We ran HSE06 hybrid DFT on a fluorine–nitrogen defect pair (FO–NO) in zircon (ZrSiO₄) (charge +1, spin 1/2, about Cs symmetry, nucleus: O with 1 Si at 1.62 Å and 2 Zr at 2.13 to 2.28 Å, 2.85 Å from the atom with the most spin, mean of 2 alike) and found that its isotropic ¹⁷O hyperfine coupling a is -2.05 MHz, its axial ¹⁷O hyperfine coupling b (A∥ = a + 2b) is -2.41 MHz, its quadrupole coupling eQVzz/h of ¹⁷O is -2.80 MHz, its field-gradient asymmetry η is 0.84, its net spin on the atom (in its Voronoi cell) is 0.012 electrons and its net p spin on the atom (in its PAW sphere) is 0.010 electrons.

When the recoil ejection of HfCl from the surface of aminated monoclinic HfO2(001), with 3.8 bridging NH2 and 3.8 bridging OH per nm², then modified (NH2 replaced by Cl: 0.9 per nm²) (surface-normal impulse toward the vacuum on all of HfCl, linked to the slab by 5 Hf–O bonds, its Hf located 2.54 Å below the uppermost atom, 1.06 nm² cell at 0 K) is calculated with HSE06 on r²SCAN geometries (remark: not checked against measurements), the frozen-atom removal energy (to take neutral HfCl far away with every atom frozen) is 20.08 eV.